Calculated properties

formula  symmetry  system  method  E_form [eV]
Y3PtAuAgIn3  P3, no. 143  neutral Ag_In defect, 27-atom supercell, elemental reference states  PET-OMAD-S (machine-learned potential)  0.62